r²SCAN predicts that Ca2Fe6P5 in I4/mmm has a zz component of the Ca electric-field-gradient tensor in its principal axis system of 0.76 ×10²¹ V/m², an asymmetry parameter η of the Ca EFG tensor of 0.95, a magnitude of the Ca quadrupole coupling constant of 0.749 MHz and a max. NQR freq. (Ca) of 0.145 MHz.

r²SCAN gives strontium platinum germanide (SrPt₃Ge) in Cmcm, #63 a zz component of the Sr electric-field-gradient tensor in its principal axis system of 2.36 ×10²¹ V/m², an asymmetry parameter η of the Sr EFG tensor of 0.01, a magnitude of the Sr quadrupole coupling constant of 17.4 MHz, a max. NQR freq. (Sr) of 2.90 MHz, a zz component of the Ge electric-field-gradient tensor in its principal axis system of -8.84 ×10²¹ V/m² and an asymmetry parameter η of the Ge EFG tensor of 0.08.

r²SCAN+rVV10 predicts that LaYPTe in R3m, #160 has a zz component of the P electric-field-gradient tensor in its principal axis system of 0.12 ×10²¹ V/m², an asymmetry parameter η of the P EFG tensor of 0.00, a zz component of the Te electric-field-gradient tensor in its principal axis system of 3.55 ×10²¹ V/m² and an asymmetry parameter η of the Te EFG tensor of 0.00.

r²SCAN gives Sc₂AgIn intermetallic in P4/mmm, #123 a zz component of the Sc electric-field-gradient tensor in its principal axis system of 0.10 ×10²¹ V/m², an asymmetry parameter η of the Sc EFG tensor of 0.00, a magnitude of the Sc quadrupole coupling constant of 0.512 MHz, a max. NQR freq. (Sc) of 0.110 MHz, a zz component of the Ag electric-field-gradient tensor in its principal axis system of 3.79 ×10²¹ V/m² and an asymmetry parameter η of the Ag EFG tensor of 0.00.

r²SCAN+rVV10 gives Rb2Gd2Te3S in P3m1 a zz component of the S electric-field-gradient tensor in its principal axis system of -1.30 ×10²¹ V/m², an asymmetry parameter η of the S EFG tensor of 0.02, a magnitude of the S quadrupole coupling constant of 2.19 MHz and a max. NQR freq. (S) of 1.09 MHz.

r²SCAN predicts that Zr2Fe3Sn in P63/mmc has a zz component of the Zr electric-field-gradient tensor in its principal axis system of -1.90 ×10²¹ V/m², an asymmetry parameter η of the Zr EFG tensor of 0.00, a magnitude of the Zr quadrupole coupling constant of 8.08 MHz, a max. NQR freq. (Zr) of 2.42 MHz, a zz component of the Fe electric-field-gradient tensor in its principal axis system of -4.29 ×10²¹ V/m² and an asymmetry parameter η of the Fe EFG tensor of 0.38.

r²SCAN+U predicts that magnesium zinc vanadium oxide (Mg₆ZnVO₈) in P4/mmm, #123 has a zz component of the Zn electric-field-gradient tensor in its principal axis system of -0.64 ×10²¹ V/m², an asymmetry parameter η of the Zn EFG tensor of 0.00, a magnitude of the Zn quadrupole coupling constant of 1.88 MHz, a max. NQR freq. (Zn) of 0.564 MHz, a zz component of the V electric-field-gradient tensor in its principal axis system of 0.76 ×10²¹ V/m² and an asymmetry parameter η of the V EFG tensor of 0.00.

r²SCAN+U+rVV10 gives K2NiBr2Cl4 in I4/mmm a zz component of the K electric-field-gradient tensor in its principal axis system of 0.168 ×10²¹ V/m², an asymmetry parameter η of the K EFG tensor of 0.00, a magnitude of the K quadrupole coupling constant of 0.244 MHz, a max. NQR freq. (K) of 0.122 MHz, a zz component of the Ni electric-field-gradient tensor in its principal axis system of -1.25 ×10²¹ V/m² and an asymmetry parameter η of the Ni EFG tensor of 0.00.